Computed values

According to r2SCAN, As8O18Th (space group C2/c) has an energy above the hull (EAH) of 0.0 meV atom⁻¹, a cohesive energy (E_coh) of 4.59 eV per atom, a theoretical density of 4.49 g/cm^3 and a heat of formation with spin-orbit effects included of -1.621 eV per atom. At the r2SCAN level, neptunium-237 Mössbauer spectra of Cl8K2NpPb (space group P2/m) shows a δ(Np) relative to NpAl2 of -4 mm/s. According to r2SCAN, Al13Au9Ca4 (space group P-6m2) has a real dielectric function ε1(633 nm) of -12 and an optical dielectric constant (imaginary part, 633 nm) of 12. According to r2SCAN, titanium diantimonide (space group C2/m) has a plasma frequency of 3.38 eV, a root-mean-square Fermi velocity of 3.72 ×10⁵ m/s, a bulk resistivity × electron mean free path of 16.7 ×10⁻¹⁶ Ω m², a smallest principal plasma frequency of 2.65 eV, a largest principal plasma frequency of 4.05 eV and a ρλ along the most favorable axis of 11.9 ×10⁻¹⁶ Ω m². At the r²SCAN+rVV10 level, CsGdHgS3 (space group Cmcm) shows a density of states effective mass for electrons of 0.39 m_0, a NC (300 K) of 6.1e+18 cm^-3, a CB1–CB2 separation within the CBM spin channel of 0.44 eV, a mh* of 1.4 m_0, a density-of-states mass md* for holes of 1.9 m_0 and a NV (300 K) of 6.6e+19 cm^-3. At the r²SCAN+rVV10 level, Ag2Br2CsI (space group P2_1/m) shows a principal EFG component Vzz at the Cs site of 3.32 ×10²¹ V/m², an electric field gradient asymmetry η at the cesium nucleus of 0.56, a Cs quadrupolar coupling magnitude of 0.276 MHz, a highest Cs NQR frequency of 0.057 MHz, a principal EFG component Vzz at the Ag site of 3.44 ×10²¹ V/m² and an electric field gradient asymmetry η at the silver nucleus of 0.64. At the r2SCAN level, Ac2PuN4 (space group I4/mmm) shows a principal EFG component Vzz at the Ac site of -19.8 ×10²¹ V/m² and an electric field gradient asymmetry η at the actinium nucleus of 0.00. At the r²SCAN+rVV10 level, Hf4SrTe8 (space group C2/m) shows a Sr 4d partial density of states at the Fermi level per eV per Sr atom of 0.16, a Hf 5d partial density of states at the Fermi level per eV per Hf atom of 0.91, a Te 5s partial density of states at the Fermi level per eV per Te atom of 0.004 and a Te 5p partial density of states at the Fermi level per eV per Te atom of 0.093.